{"compound": "wurtzite AlN", "space_group": "P63mc", "system": "Ca on Al's site next to S on N's site, charge +1, spin 1/2, about Cs symmetry, nucleus: Al with 4 N at 1.85 to 1.97 Å, 1.97 Å from the atom with the most spin", "method": "r²SCAN on HSE06 geometries", "²⁷Al quadrupolar coupling constant [MHz]": 10.1, "atomic spin population (Voronoi partitioning) [electrons]": -0.003}